First-principles data

r2SCAN+rVV10 predicts that a lone K ad-atom on Cu(100) has a shortest distance to an Cu atom at the most stable adsorption site of 3.23 angstrom, a vertical adatom height in the most favourable adsorption site, referenced to the clean surface's outermost atom of 2.72 angstrom, a net atomic charge from Bader analysis at the most stable site of 0.83 e and an adatom local spin magnetic moment, magnitude, by Hirshfeld analysis at the energetically most favourable site of 0.00 μB.